formula, system, method, remark, result
amorphous oxide with a metal composition of In:Ga:Zn = 1:4:1, "In atom (bonded to 6 O; 2.63 Å from the defect) at interstitial H (charge +1; as a hydroxyl; nearest metals Zn at 2.5 Å, Ga at 2.6 Å, In at 2.6 Å, Ga at 2.8 Å and Ga at 2.8 Å)", LAK on r2SCAN geometries, "such values missed their lab check, which had only other elements; a learned potential made the glass; includes a lasting rearrangement of the glass", ¹¹⁵In quadrupolar coupling constant C_Q 355 MHz
short-circuited Pd(001)/PbZr0.5Ti0.5O3(001)/Pd(001) capacitor with a tetragonal P4mm film, "16 cation planes thick, ending in (Zr,Ti)O2 below and PbO above, ordered alloy, fcc Pd strained to fit the film, single domain", RPBE on r2SCAN+rVV10 geometries, "not checked against measurements; sensitive to the k-mesh; sensitive to spin; an interface reacted; such voltages were far off in lab checks, mostly with the wrong sign", "built-in potential V_bi (n-type Schottky barrier at the top electrode minus that at the bottom, at D = 0) 0.74 V"
amorphous oxide with a metal composition of In:Ga:Zn = 1:3:6, "Ga atom (bonded to 4 O; 3.49 Å from the defect) at an O vacancy (charge 0; the missing O was bonded to 1 Ga and 3 Zn; nearest metals Zn at 1.5 Å, Ga at 1.6 Å, Zn at 2.0 Å, Zn at 2.7 Å and Zn at 3.5 Å)", HSE06 on r2SCAN geometries, such values missed their lab check; a learned potential made the glass, C_Q(⁷¹Ga) 14.1 MHz
gas-phase ion-pair formation e⁻ + BBr3(NHMe2) → BBr3⁻ + HNMe2⁺ + e⁻, -, CCSD(T)//ωB97X-D3(BJ), not checked against measurements, 0 K thermochemical threshold energy 8.92 eV
O at an interstitial site near the interface between (11-20)-oriented 4H-SiC and its SiO2 overlayer, "1.1 Å into the 4H-SiC from interface 2, bonded to 2 Si at charge 0, bonded to 2 Si at charge -2", TASK, one site in one model; its rebonding leaves an atom further out short of a bond; the defect moves or rebonds away from this site; not converged with the cell's size; its depth differs with its charge; the same calculation in HSE06 missed its lab check, "effective electron correlation energy, U_eff, of the defect in charge state -1 0.81 eV"
bare (100)-oriented ZrN surface, "ordered monolayer of the carboxylic acid C13H26O2 (R-COOH → RCOO* + ½ H2, R = dodecyl)", BEEF-vdW on rev-vdW-DF2 geometries, this kind of calculation missed its lab check, "surface density that minimises the energy per adsorbed molecule (3.18, 3.82 and 4.77 compared) 3.18 molecules/nm²"
N2H4* decomposition to 2 NH2* on the acetylacetonate-covered Ir(211) surface (1.6 ligands/nm²), "1.82 nm² cell, acac: acetylacetonate", optB88-vdW//rev-vdW-DF2, "the same calculation in rev-vdW-DF2 missed its lab check on clean surfaces' barriers; the layer has a lower arrangement that the search missed; the layer rearranges into a higher form than its reference, and a lower one may exist; the search may have missed a lower arrangement of the layer", activation energy of the reverse reaction from the separately adsorbed products 2.31 eV
β-Si3N4(0001) functionalized with 6.0 NH2 and 6.0 NH per square nanometer, "reaction N-H* + Sn(tBu)(NMe2)3 → N-Sn(tBu)(NMe2)2* + HNMe2 (first ligand exchange), 1.50 nm² cell", HSE06-D3(BJ)//r2SCAN+rVV10, -, "E_LUMO − E_vac of the slab after reaction, with any gaseous byproduct removed -0.82 eV"
clean monoclinic HfO2(001) surface, "Si atom (bonded to 2 N and 2 C) of intact adsorbed SiMe2(NMe2)2, coverage 0.95 per nm²", r2SCAN on r2SCAN+rVV10 geometries, "the surface is metastable, as it has a lower form; a bond of the surface opens", "Bader atomic charge q(Si) in the electronic ground state 2.92 e; Bader charge of Si with the core hole (hole charge included) 2.36 e; number of electrons gained by the adsorbate on core-hole formation from Bader analysis, which overestimates the charge transfer 0.11"
gaseous MoO2H, name: hydridodioxomolybdenum, binary-encounter-Bethe (BEB) theory on G0W0 levels//ωB97X-D3(BJ), not checked against measurements, peak value of the total electron ionisation cross-section Q_ion 8.34 Å²; electron energy at which the ionization cross section peaks 86 eV
"an SnS-type monolayer of SnGeSSe (Ge and S above, Sn and Se below)", "in a form with the polar displacement turned along the zigzag axis, on the polar form's lattice", r²SCAN, not checked against measurements, total energy with respect to the polar structure 666.71 meV per 4-atom cell
Si(111):H with a single H on every topmost Si atom, "C atom (in C5H9O2; bonded to 3 H and C; one of 2 alike) of reacted acetylacetone (enol) (turned into C5H9O2 (with H from the slab, on Si)), coverage 0.87 per nm²", PBEsol ΔSCF on r2SCAN+rVV10 geometries, not checked against measurements; other products may be lower, "C 1s binding energy shift referenced to gas-phase 2,4-pentanedione (C bonded to 3 H and C), mean over 2 such atoms -1.68 eV"